Calculated properties

Pt8Au [Immm] by Eliashberg theory (on r2SCAN's linear response, with PBEsol's spin-orbit correction) -> linear specific heat coefficient γel (r2SCAN, incl. any SOC correction) 35.33 mJ/(mol K²), anisotropic Eliashberg Tc with the r2SCAN functional (incl. SOC correction, if any) 0.4 K, r2SCAN electron-phonon coupling constant λ including any spin-orbit correction 0.42, r2SCAN superconducting transition temperature from isotropic Eliashberg theory including any spin-orbit correction 0.3 K, intrinsic London penetration depth from r²SCAN, with any correction for spin-orbit coupling 41 nm, ξ_clean (r²SCAN, incl. spin-orbit coupling correction, if any) 1390 nm
Ag2SnSeS2 [Cmc21, no. 36] by an optimally tuned hybrid (PBE-based, with a spin-orbit correction) -> calculated difference between the minimum direct gap and the fundamental gap with the optimally tuned hybrid functional 0.00 eV
In3AlP4 [I-42m], gap: HSE06, wavelength: 589, thickness: 500 by r2SCAN with independent particles and HSE06's gap -> polarization anisotropy of the absorption onset 0.06 eV, abs. coeff. (589 nm) 0.00 per μm, theoretical maximum solar cell efficiency for a film 500 nm thick 17.7 %, independent-particle electronic dielectric constant 8.44
Cr2SiO4 [Fddd, no. 70] by r2SCANh -> calculated band-gap energy 3.54 eV
Zn4SeS3 [R3m] by r2SCAN+rVV10 -> lattice thermal conductivity along the most conductive direction at 300 K (BTE, r2SCAN) 19.77 W/m·K
Zr3GeO8 [I-42m, no. 121] by DD-r2SCANH with spin-orbit coupling -> offset of the lowest direct gap above the band gap computed with DD-r²SCANH 0.19 eV
TlFe2Se2 [Cmcm, no. 63] by r²SCAN (remark: the magnetic order is undecided) -> largest atomic magnetic moment 3.04 μ_B, saturation magnetization 0.00 T
CuInSiSe4 [I-4, no. 82] by r²SCAN -> bulk modulus 39 GPa
Sr2OTe [P4/nmm, no. 129] by r²SCAN -> bulk modulus 47 GPa
SrZnB2O5 [C2, no. 5] by AMSET without the carriers' screening of phonons (r2SCAN's bands fitted to HSE06's, with spin-orbit coupling) -> μe (AMSET, 600 K) 7 cm²/(V s), AMSET-calculated power factor (PF) at 600 K, maximised over electron concentration 1.4 μW/(cm K²), S (AMSET, ne = 10¹⁹ cm⁻³, T = 600 K) -285 uV/K, maximum n-type thermoelectric figure of merit at 600 K for an assumed κL 0.07, AMSET-calculated n-type mobility at 600 K along the axis with the second-highest mobility 6 cm²/(V s), intrinsic electron–polar-phonon scattering rate at 600 K 477.0 per ps
ZrNbNi6 [P-6m2, no. 187] by r²SCAN -> bulk modulus 210 GPa
MnPd4Au3 [I4/mmm, no. 139] by r2SCAN, for the best-conducting or the mean polarisation (remark: above a zero of ε1 at 6.84 eV that is too damped to count, and only of the mean ε) -> energy ħω_pl of the lowest plasma resonance (highest-conductivity or mean polarisation) 23.92 eV
TaRhGe [Pnma, no. 62] by r²SCAN -> magnetic moment per atom 0.00 Bohr magnetons per atom
RbRhBi3 [I4mm, no. 107] by r2SCAN+rVV10 -> width of the hyperbolic energy window 0.00 eV, C*ab 3, CIE 1976 lightness (L*) 76, a* value 3, CIELAB b* 1, lowest plasma energy Ep over electric-field directions 2.71 eV
PdSc2O4 [I4/mmm, no. 139] by r2SCAN, with independent particles -> Im(ñ) of the film at 193 nm 1.43, film RI at 193 nm 2.32, thickness giving an optical density (OD) of 3 at a wavelength of 193 nm 73 nm
Y6IrO12 [R-3], (21-31) surface by r²SCAN -> specific surface energy 1.12 J/m^2
NiPtSi2 [Pmc21], (111) surface, no spin by r²SCAN -> specific surface energy 1.62 J/m^2
LiInO2 [I41/amd] by r2SCAN with independent particles and HSE06's gap, at long wavelengths -> long-wavelength birefringence in the independent-particle approximation 0.014, independent-particle refractive index in the long-wavelength limit 1.91
MnFeSi2 [P21, no. 4] by r²SCAN -> shear modulus of elasticity 118 GPa, modulus of elasticity in tension 294 GPa
Hf4N [Pm-3m, no. 221], (100) slab by r²SCAN -> specific surface energy 1.81 J/m^2
GaTiTaO6 [Pna21, no. 33] by Meep, on r2SCAN with the gap of HSE06 -> metalens zone efficiency at 532 nm 41.3 %
Hf2Se [P63/mmc, no. 194] by Meep, on r2SCAN -> extinction ratio of the wire-grid polariser at a wavelength of 365 nm 27.7 dB, WGP transmittance at 365 nm 66 %
Ca5CdO6 [C2/m, no. 12], temperature: 300 by r²SCAN -> lattice thermal conductivity along the most conductive direction at 300 K (BTE, r2SCAN) 9.32 W/m·K, r2SCAN-BTE orientationally averaged lattice thermal conductivity at 300 K in the isotopically pure limit 8.17 W/m·K, relative weight of four-phonon processes in the scattering of heat-conducting phonons at 300 K (r2SCAN Boltzmann transport) 10.2 %, r2SCAN BTE mean free path Λ50 at 50% thermal conductivity accumulation at 300 K 44.4 nm, lattice thermal conductivity along the a axis at 300 K from the Boltzmann transport equation with r2SCAN 8.98 W/m·K, component of the lattice thermal conductivity tensor along b at 300 K (DFT-r2SCAN, BTE) 7.06 W/m·K
Li2SnS3 [Cc] by r²SCAN -> shear modulus of elasticity 16 GPa, modulus of elasticity in tension 41 GPa
RuO2 [P42/mnm] by r2SCAN, from the optical spectrum -> plasma frequency of the Drude term 3.47 eV [measured: plasma energy = 5.22 eV (Drude term of Drude-Lorentz fit, bulk)]
Dy2GeCl2 [R-3m] by HSE06+D3 -> ΔHf -1.87 eV atom⁻¹
MgCdO2 [R-3m] by HSE06 -> calculated direct band gap 3.44 eV, calculated Eg (with SOC) 2.95 eV, density 6.27 g/cm³, energy above the convex hull of competing phases 60 meV atom⁻¹
MnCoAl2 [I4/mmm], j: 0.9, double counting: fixed, bands: r2scan, kelvin: 600 by r2SCAN+DMFT at 600 K with J = 0.9 eV and a fixed double counting -> relative change in resistivity for a tenfold reduction in the assumed scattering rate 16 %, thermoelectric power factor S²σ of the paramagnetic phase at 600 K from DMFT 0.3 μW/(cm K²), paramagnetic DMFT electronic thermal conductivity at 600 K 11.3 W/m·K
TiTc [Pm-3m] by r²SCAN -> shear modulus of elasticity 73 GPa, modulus of elasticity in tension 196 GPa
Y2CS [R-3m, no. 166] by HSE06 -> calculated direct band gap 0.74 eV
YZr4N5 [I4/m, no. 87] by r²SCAN -> ΔHf -1.93 eV atom⁻¹
AgMg2GaTe4 [I-4, no. 82], temperature: 300 by r²SCAN -> κL along c at 300 K (r2SCAN-BTE) 2.49 W/m·K